First-principles data

LuTlF<sub>6</sub> [P-6], gap: HSE06, wavelength: 589, thickness: 500
functional: an independent-particle absorption spectrum (r²SCAN+rVV10, shifted to HSE06's gap)
Abbe's number: 53.7

LuLiGe<sub>2</sub>O<sub>6</sub> [P-31c], gap: HSE06, wavelength: 589, thickness: 500
functional: an independent-particle absorption spectrum (r²SCAN, shifted to HSE06's gap)
Abbe's number: 58.6

TiMgLu<sub>2</sub>O<sub>6</sub> [P2<sub>1</sub>/c], gap: HSE06, wavelength: 589, thickness: 500
functional: an independent-particle absorption spectrum (r²SCAN, shifted to HSE06's gap)
Abbe's number: 34.1

PdGeF8 [C2], gap: HSE06, wavelength: 589, thickness: 500
functional: an independent-particle absorption spectrum (r²SCAN, shifted to HSE06's gap)
Abbe's number: 24.5

Rb2NaLiTe2 [P-4m2], gap: HSE06, wavelength: 589, thickness: 500
functional: an independent-particle absorption spectrum (r²SCAN+rVV10, shifted to HSE06's gap)
Abbe's number: 10.8

LuSBr [Pmmn], gap: HSE06, wavelength: 589, thickness: 500
functional: an independent-particle absorption spectrum (r²SCAN+D4, shifted to HSE06's gap)
Abbe's number: 19.9

rhombohedral PZO [R3c], gap: HSE06, wavelength: 589, thickness: 500
functional: an independent-particle absorption spectrum (r²SCAN+rVV10, shifted to HSE06's gap)
Abbe's number: 22.7

monoclinic LuSb₃F₁₂ [Cm, no. 8], gap: HSE06, wavelength: 589, thickness: 500
functional: an independent-particle absorption spectrum (r²SCAN+D3, shifted to HSE06's gap)
Abbe's number: 42.7

EuSO4 [I41/a], gap: HSE06, wavelength: 589, thickness: 500
functional: an independent-particle absorption spectrum (r²SCAN+rVV10, shifted to HSE06's gap)
Abbe's number: 41.0